DFT results

PBEsol run on a 6-atom Pd cluster on bare WC(0001), ending in W, unreacted with the surface (remark: the same calculation in r2SCAN+rVV10 missed its lab check; a larger cell may hold a lower, longer shape) finished: energy of the heaped or upright form less the flat-lying form = 1.95 eV